Calculated properties

Q: What does DFT-HSE06 give for the (100) surface of Ru2Co3 (space group C2/m) (10.9 Å film)?
A: The DOS near EF (about ±0.2 eV) is 0.408 states/eV per atom, the spin polarization P close to the Fermi level is -26.74 % and the largest on-site spin moment is 2.287 Bohr magnetons.